Computed values

compound & system & theory & farthest excursion of the struck atom (after a recoil of 6.91 eV) [Å] & farthest excursion of the struck atom (after a recoil of 9.95 eV) [Å] & farthest excursion of the struck atom (after a recoil of 14.3 eV) [Å] & farthest excursion of the struck atom (after a recoil of 15.7 eV) [Å] & farthest excursion of the struck atom (after a recoil of 17.2 eV) [Å] \\
\hline
WS₂ & S primary knock-on atom (PKA), 2H polytype (3 W neighbours), 150-atom box at 0 K on the r2SCAN+rVV10 lattice, knock-on velocity parallel to [-1 0.04 0.96 0.42], 4° from head-on at a bonded neighbour, clearing the W atom 2.4 Å ahead by 0.2 Å & r²SCAN molecular dynamics & 1.12 & 1.55 & 2.29 & 2.56 & 6.19 \\